When a Zn atom (with a share of the trapped electrons; neighbours O at 1.92, 1.96 and 2.01 Å; nearest metal In at 2.63 Å; 2.15 Å from the defect) at an O vacancy holding one H (charge -1; as H on metal; the missing O was bonded to 2 In and 1 Zn; nearest metals In at 1.9 Å, Zn at 2.2 Å, In at 2.2 Å, Ga at 3.3 Å and Ga at 3.6 Å) in amorphous InGaZnO4 is calculated with r2SCAN meta-GGA (remark: not checked against measurements; a learned potential made the glass; it may ionize in a larger cell; metals trap two of the electrons, and in HSE06 such forms are almost never as stable as charge +1; includes a lasting rearrangement of the glass; without the cell's charged background, about 0.2 eV higher per unit of positive charge; with the core hole its sign may differ), the initial-state chemical shift of the Zn 1s binding energy from its mean in the defect-free film is 0.09 eV and the initial-state Zn 1s core-level shift (CLS) from the same atom's binding energy in the pristine structure is 0.51 eV. We ran r2SCAN meta-GGA on a Zn atom (bonded to 4 O; 1.68 Å from the defect) at an O vacancy (charge +2; the missing O was bonded to 3 In and 1 Zn; nearest metals Zn at 1.7 Å, In at 2.6 Å, In at 2.7 Å, In at 2.8 Å and Zn at 3.2 Å) in amorphous oxide of In and Zn in the atomic ratio 1:3 (remark: not checked against measurements; a learned potential made the glass; includes a lasting rearrangement of the glass; without the cell's charged background, about 0.2 eV higher per unit of positive charge; with the core hole its sign may differ) and found that its initial-state chemical shift of the Zn 1s binding energy from its mean in the defect-free film is 0.00 eV and its initial-state Zn 1s core-level shift (CLS) from the same atom's binding energy in the pristine structure is 0.22 eV.